DFT results

Calculations on an O atom (bonded to 2 In and 1 Zn; 3.36 Å from the defect) at an O vacancy (charge +2; the missing O was bonded to 2 In and 1 Zn; nearest metals Zn at 2.3 Å, In at 2.3 Å, In at 2.8 Å, In at 3.1 Å and In at 3.2 Å) in amorphous indium gallium zinc oxide with an atomic ratio of In:Ga:Zn = 2:1:3 with LAK on r2SCAN geometries (remark: such values missed their lab check; a learned potential made the glass) yield a ¹⁷O quadrupolar coupling constant C_Q of 5.37 MHz. With HSE06, we obtain for cobalt substituting for aluminum in sapphire (aluminium oxide) (charge -2, spin 1, about C3 symmetry, nucleus: Al with 6 O at 1.90 to 1.93 Å, 2.6 Å from the atom with the most spin) a ²⁷Al nuclear quadrupole coupling constant (NQCC) of 1.17 MHz, a quadrupole asymmetry parameter of 0.00, a net spin within the atom's Voronoi cell of -0.003 electrons, an atomic p spin population ρp (PAW sphere) of -0.001 electrons and a Nd↑ − Nd↓ in the atom's PAW sphere of -0.001 electrons. Calculations on cadmium substituting for titanium in tetragonal strontium titanium oxide (net spin moment: 1 μB for charge -1, 0 μB for charge -2) with DD-r2SCAN (remark: one charge is never the lowest (negative U); depends on the cell's size; may include a distortion of the host itself) yield a configuration-coordinate difference ΔQ between the q = -1 and q = -2 equilibrium geometries of 4.51 amu^½ Å and a maximum atomic displacement between charge states -1 and -2 of 0.30 angstrom. Calculations on an In atom (bonded to 6 O; 3.14 Å from the defect) at interstitial H (charge +1; as a hydroxyl; nearest metals In at 2.5 Å, In at 2.6 Å, In at 2.7 Å, In at 2.8 Å and In at 3.0 Å) in a-In2O3 with r²SCAN (remark: not checked against measurements; a learned potential made the glass; without the cell's charged background, about 0.2 eV higher per unit of positive charge; with the core hole its sign may differ) yield an In 1s binding energy shift in the initial-state approximation, relative to the In mean in the pristine film of -0.15 eV and a defect-induced initial-state shift in the In 1s binding energy of the same atom of 0.01 eV.